According to ωB97X-D3(BJ), the product complex (PC) for the ligand exchange ReCl5(g) + BH3(g) → ReHCl4(g) + BH2Cl(g) (triplet) has a B–Cl separation for the bond created by the reaction of 1.77 Å and a Mayer bond index of the B-Cl bond that the reaction creates of 1.25.

At the DD-PBE0 on HSE06 geometries level, the F-C pair (F_{O}–C_{O}) in α-Al2O3 (R-3c, no. 167) (charge 0, spin 1/2, about C1 symmetry, nucleus: Al with 4 O at 1.79 to 1.98 Å and 1 C at 1.93 Å, 1.93 Å from the atom with the most spin) shows a ²⁷Al C_Q of -14.3 MHz and an integrated spin magnetization in the atom's Voronoi volume of 0.021 electrons.

According to DFT (r2SCAN), an O atom (bonded to 3 In and 1 Ga; 2.88 Å from the defect) at an O vacancy (charge 0; the missing O was bonded to 3 In and 1 Ga; nearest metals Ga at 1.5 Å, In at 2.2 Å, In at 2.2 Å, In at 2.8 Å and In at 3.6 Å) in amorphous In-Ga-Zn-O (In:Ga:Zn = 10:1:1) (remark: not checked against measurements; a learned potential made the glass; the structure isn't a minimum in HSE06; includes a lasting rearrangement of the glass; with the core hole its sign may differ) has an O 1s binding energy shift in the initial-state approximation, relative to the O mean in the pristine film of -0.01 eV and an O 1s BE shift (initial state only, same atom, defective minus pristine) of -0.10 eV.

At the r²SCAN+rVV10 level, the reaction InMe2* → InMe* + Me* (further dissociation; following InMe3 → InMe2* + Me*; the grafted In is bonded to one N of the surface) on adsorbate-free TiN(100) (1.16 nm² cell) (remark: not checked against measurements; its electronic state is in doubt; the reference surface relaxed to a lower form) shows an energy barrier of 0.13 eV and an E_a,rev of 0.04 eV.

At the r²SCAN with a full core hole level, an O atom (neighbours Zn at 1.90 Å (which has 4 O), Zn at 1.91 Å (4 O), Zn at 1.93 Å (4 O)) in amorphous Ga-Zn oxide (Ga:Zn = 1:1) (defect-free, quenched sample 6, 1 eV broadening, energy scale calibrated to ZnO's measured peak) (remark: such values missed their lab check; a learned potential made the glass) shows an E_onset (O K-edge, σ = 0.25 Mb) of 531.69 eV, an absorption-weighted mean photon energy ⟨E⟩ at the O K edge from 528 to 548 eV of 538.57 eV, an energy of the 1st of 5 peaks in the oxygen K-edge X-ray absorption spectrum of 533.7 eV, an absorption peak position E_peak at the O K edge (peak 2 of 5) of 537.0 eV, an O K-edge photoabsorption peak location (no. 3 of 5) of 539.9 eV and an O K-edge NEXAFS peak position (4th of 5) of 542.9 eV.

At the DFT (r2SCAN) level, a Zn atom (bonded to 5 O; 3.92 Å from the defect) at an O vacancy holding two H (charge 0; as two H on metals; the missing O was bonded to 4 Zn; nearest metals Zn at 1.9 Å, Zn at 1.9 Å, Zn at 2.3 Å, Zn at 2.4 Å and Zn at 3.1 Å) in amorphous In-Zn oxide (In:Zn = 1:5) (remark: such values missed their lab check; a learned potential made the glass; the sign means little, as η is near 1) shows a C_Q (e²qQ/h) of ⁶⁷Zn of 9.6 MHz and a quadrupole asymmetry parameter η of 0.94.

According to DFT (r2SCAN), an O atom (bonded to 1 In and 3 Zn; 2.40 Å from the defect) at an O vacancy (charge 0; the missing O was bonded to 2 In and 2 Zn; nearest metals In at 1.4 Å, Zn at 1.7 Å, In at 2.6 Å, Zn at 2.7 Å and Zn at 3.0 Å) in In-Zn-O in the amorphous phase (In:Zn at. ratio 1:1) (remark: not checked against measurements; a learned potential made the glass; it may ionize in a larger cell; with the core hole its sign may differ) has an O 1s binding energy shift in the initial-state approximation, relative to the O mean in the pristine film of -0.05 eV and an O 1s BE shift (initial state only, same atom, defective minus pristine) of 0.04 eV.

At the r²SCAN with HSE06 band edges level, substitutional vanadium on the B site in Al7BN8 (Cm, no. 8) (an ordered alloy) (remark: such peaks were too low in GaN; this method missed its lab check on levels) shows an emission peak energy for radiative electron capture in charge state +1 of 2.10 eV.

At the r²SCAN molecular dynamics level, one impact of a neutral 25 eV Kr atom on amorphous SiO2 with a free OH surface concentration of 1.4 × 10¹⁴ cm⁻² (incident along the normal, aimed at a point 0.1 Å from the highest Si atom, on a line that passes 1.28 Å from O at the top and 1.96 Å from H 0.1 Å above the top, slab at 0 K) (remark: not checked against measurements; one trajectory, not a mean; a learned potential made the glass) shows a θ_f (scattered Kr, from normal) of 16 degrees and a scattering angle of reflected Kr relative to the incident direction of 164 degrees.

At the RPBE on rescaled r²SCAN geometries level, a freestanding 0.68-nm-thick (11-20)-oriented thin film of Ru (P6_3/mmc, no. 194) (5 atomic layers, with 5 N atoms/nm² adsorbed in an ordered layer on the top face) (remark: not checked against measurements) shows an adsorption energy per N atom relative to ½ N2 (negative = bound, no ZPE) of -0.22 eV.

At the HISS level, the H-Sn pair (H_{i}–Sn_{Hf}) in monoclinic HfO2 (net spin 1 μB at charge 0 and 0 μB at charge -1, in a metastable form at charge -1) (remark: one charge is never the lowest (negative U); such values missed their lab check) shows a lattice relaxation energy in charge state 0, starting from the relaxed structure of charge state -1 of 1.33 eV, a S (q = 0, from the q = -1 geometry) of 25, an energy of the effective phonon mode at charge 0, 1D configuration coordinate for the 0/-1 transition of 48 meV, a lattice relaxation energy in charge state -1, starting from the relaxed structure of charge state 0 of 1.27 eV, a S (q = -1, from the q = 0 geometry) of 26 and an energy of the effective phonon mode at charge -1, 1D configuration coordinate for the 0/-1 transition of 44 meV.

According to DFT (r2SCAN), Ga migration by the vacancy mechanism in WSi2 (I4/mmm) (on Si's site, paired with a vacancy of Si) has a Bader charge on Ga at the saddle point of 0.13 e, a transition-state gallium magnetic moment of 0 Bohr magnetons, a relaxation volume at the saddle point of 1.9 Å^3, a minimum Ga-Si distance at the transition state of 2.56 Å and a minimum Ga-W distance at the transition state of 2.64 Å.

At the rev-vdW-DF2 level, IrF* + * → Ir* + F* on Ir(100), with * a surface site (remark: this method puts whole depositions too far uphill) shows a ΔE_rxn (species adsorbed separately) of 1.03 eV.

According to hybrid DFT (HSE06), the vacancy-F pair (V_{O}–F_{O}) in hexagonal La2O3 (P-3m1, no. 164) (charge -2, spin 3/2, on the O site with 6 La at a mean 2.73 Å and the O site with 4 La at a mean 2.39 Å, about Cs symmetry, nucleus: O with 4 La at 2.30 to 2.48 Å, 4.63 Å from the atom with the most spin) (remark: the ground state is unsure) has a p-orbital spin population in the atom's PAW sphere of 0.024 electrons.

According to r²SCAN+rVV10, the band of the C-H stretch of CH3 bonded to N (the higher in wavenumber of 2 such; 2 modes per cell) at the reacting site before the step NMe2* + H* → HNMe2 (earlier: HNMe2 dissociates at a bond to H) on bare Mo(110) (1.1 nm² cell) (remark: such values missed their lab check in r2SCAN+rVV10) has an intensity-weighted band center in the harmonic approximation of 2981 1/cm, a fundamental frequency in the Morse oscillator model of 2829 1/cm and a harmonic frequency with H replaced by D of 2188 1/cm.

According to r²SCAN+rVV10, SrO-ended tetragonal SrTiO3(001) after HF adsorption at 7.4 per nm² on the bare surface (1.21 nm² cell) (remark: a rebuilt layer, which a real surface needn't reach; from a provisional projection) has a mean pre-modification ICOHP of the unbroken back bonds to Sr for a lifted surface O atom that binds 2 added H of -0.74 eV and an average ICOHP(O–Sr) after modification over the back bonds that remain intact for a lifted surface O bound to 2 added H of -0.74 eV.

According to HISS, an O vacancy near the interface of Si2N2O on Si(001) (1.9 Å into the amorphous Si2N2O from interface 1, at a site bonded to 2 Si) (remark: one site in one model; the same calculation in HSE06 missed its lab check) has an effective electron correlation energy, U_eff, of the defect in charge state +1 of -2.57 eV.

According to r²SCAN ΔSCF, a Ga atom (with a share of the trapped electrons; neighbours O at 1.88, 1.91 and 1.93 Å; nearest metal In at 2.96 Å; 1.59 Å from the defect) at an O vacancy (charge 0; the missing O was bonded to 3 In and 1 Ga; nearest metals Ga at 1.6 Å, In at 2.0 Å, In at 2.6 Å, In at 2.6 Å and In at 3.6 Å) in amorphous In-Ga-Zn-O (In:Ga:Zn = 3:2:1) (remark: not checked against measurements; a learned potential made the glass) has a gallium 2p core-level binding energy minus its mean value in the film without defects of -0.77 eV.

At the RPBE on r²SCAN geometries level, niobium interstitial in amorphous Ti38B25N37 (relaxed from the largest voids, mean over sites) (remark: the same calculation in r2SCAN missed its lab check; a learned potential made the glass; the glass settled further at some sites; single hops understate the barrier to diffusion) shows an E_m of the easiest single hop of 2.13 eV and a saddle-point solution energy of the lowest-barrier hop vs. bulk Nb of 1.82 eV.

At the HSE06 ΔSCF on r²SCAN+rVV10 geometries level, an S atom (bonded to H and C, and to Si of the surface) of intact adsorbed EtSH on clean Si(111) 2×2, adatom/rest-atom reconstructed (coverage 0.65 per nm²) (remark: its lab check passed, but had no case like this; the real surface's full reconstruction is left out; at best metastable, as a reacted form is lower; less sure, as electrons probably drifted into a level that the hole pulls down) shows a BE(S 2p3/2) relative to E_vac of the surface prior to adsorption (single-line experimental calibration) of 169.46 eV.

According to RPBE//r²SCAN+rVV10, the etch step (*Ge)SiH(OH)2 + H2O(g) → *GeH + SiH(OH)3(g) (H2O breaking the last Si-Ge back bond) on Ge(111) with a single hydrogen atom chemisorbed on each first-layer germanium atom (1.25 nm² cell) (remark: r2SCAN+rVV10 missed its lab check on barriers) has an E_act (adsorbed reactants → TS) of 1.10 eV, a barrier height relative to the separated reactants of 0.96 eV and a reverse barrier height measured from the adsorbed product state of 1.74 eV.

According to ωB97M-V//r²SCAN+rVV10, ClF3/hydroxylated wz-ZnO(0001) with a bridging OH coverage of 5.6 nm⁻² (coverage 0.92 per nm², intact) (remark: not checked against measurements; partly dissociated, with a bond stretched by over 18%; the slab has an unscreened polarization field; at best metastable, as a reacted form is lower in r2SCAN+rVV10; a bond of the surface opens) has an electronic adsorption energy ΔE_ads, exothermic negative of -1.60 eV.

According to HISS, the C-P pair (C_{i}–P_{C}) in 4H-SiC (on the hexagonal site of C, net spin 0 μB at charge +3 and 1 μB at charge +2, in a metastable form at charge +2) (remark: it has rearranged away from the named sites; the pair isn't bound at some charges; such values missed their lab check) has a lattice relaxation energy in charge state +3, starting from the relaxed structure of charge state +2 of 0.90 eV, a S (q = +3, from the q = +2 geometry) of 15, an energy of the effective phonon mode at charge +3, 1D configuration coordinate for the +3/+2 transition of 57 meV, a lattice relaxation energy in charge state +2, starting from the relaxed structure of charge state +3 of 0.68 eV, a S (q = +2, from the q = +3 geometry) of 12 and an energy of the effective phonon mode at charge +2, 1D configuration coordinate for the +3/+2 transition of 54 meV.

At the DFT (r2SCAN) level, an extra K atom in amorphous Al3O3N (charge +1, Fermi level at mid-gap, mean over cells' lowest sites) (remark: not checked against measurements; a learned potential made the glass; the glass settled further in some cells) shows a solution energy with respect to elemental bulk K of -0.13 eV and an incorporation energy relative to an isolated K atom of -0.98 eV.

At the rev-vdW-DF2 level, Ru(CH3)Cl(CO)3* + H* → RuCl(CO)3* + CH4* on RuAl(110) (Al/Ru termination) (remark: this method missed its lab check; a much lower path may exist) shows an activation energy relative to the separately adsorbed reactants of 1.76 eV.

At the RPBE on r²SCAN geometries level, a K substitutional (K_{W}) in W (Im-3m, no. 229) (remark: not checked against measurements) shows a K defect formation energy (reference: elemental bulk K) of 7.70 eV.

According to r²SCAN+rVV10 on rescaled rev-vdW-DF2 geometries, a single Rh-for-Ti substitution 0.8 Å under the mixed Si–Ti termination of TiSi(210) (axes b < c < a) (remark: the same calculation in rev-vdW-DF2 missed its lab check on pure metals) has an E_f(Rh_Ti) with respect to solid Rh and Ti of 0.55 eV and a solute segregation energy (zero at the corresponding site 5.1 Å deep, negative where this site is more stable) of -0.75 eV.

According to r²SCAN+rVV10 with HSE06 band edges, substitutional Na on the Al site (Na_{Al}) in GaAlSb2 (P-4m2, no. 115) (an ordered alloy, in the growth that favours it most, with chemical potentials relative to the elements of -0.88 eV for Na and -0.48 eV for Al) (remark: not checked against measurements) has a defect formation energy ΔH_D,q (q = 0, E_F = E_V) of 2.79 eV, a defect formation energy ΔH_D,q (q = -1, E_F = E_V) of 2.87 eV, a defect formation energy ΔH_D,q (q = -2, E_F = E_V) of 3.29 eV and a defect formation enthalpy with the Fermi energy at midgap of 2.20 eV.

According to r²SCAN-D4/SMD//B3LYP-D4, the aqueous cleavage of the Si-O bond of Si(OH)F2-OSiH3 (a cluster model of SiO2) by HF (6 further explicit waters, etchant at 1 mol/L, associative path) (remark: this method missed its lab check; in ωB97M-V/SMD it lies below a neighboring minimum, so is no barrier from that side) has a ΔG of TS2 vs. separated reactants (H transfer, 25 °C) of 21.6 kJ mol⁻¹.

According to RPBE ΔSCF on r²SCAN+rVV10 geometries, an N atom (in C8H24N4Ta; bonded to 2 C and Ta, and to Rh of the surface; one of 2 alike) of reacted Ta(NMe2)5 (split into C8H24N4Ta (on Rh) and C2H6N (on Rh)) on bare (111)-oriented rhodium surface (coverage 1.01 per nm²) (remark: not checked against measurements; other products may be lower) has a core-level N 1s binding-energy shift (relative to N bonded to 2 C and Ta in gaseous Ta(NMe2)5, a mean over 5 such atoms, after adding the adsorbate-free surface's work function) of 0.54 eV.

At the harmonic transition-state theory on r²SCAN+rVV10//rev-vdW-DF2 level, the reaction Si2Cl6* → 2 SiCl3* on Si-terminated PtSi(011) (axes b < a < c) precovered with 5.7 Cl per nm² (1.58 nm² cell) (remark: the same calculation in rev-vdW-DF2 missed its lab check on clean surfaces' barriers; the layer rearranges into a higher form than its reference, and a lower one may exist; a lower path, on which other bonds change too, may exist; may be too fast, as any rise to the separated fragments isn't counted) shows a common logarithm of the reaction probability per surface collision from the gas phase at 300 °C, layer blocking not included of -37.4.

According to detailed balance with unit sticking on optB88-vdW//rev-vdW-DF2, Ni(tmeda)Cl2 adsorbed on Al-terminated Ni2Al3(10-11) (tmeda: tetramethylethylenediamine) (remark: the same calculation in rev-vdW-DF2 missed its lab check on binding energies) has a log₁₀ of the desorption rate coefficient in s⁻¹ at 200 °C of -35.5, a log₁₀ of the desorption rate coefficient in s⁻¹ at 300 °C of -26.3 and a log₁₀ of the desorption rate coefficient in s⁻¹ at 400 °C of -19.9.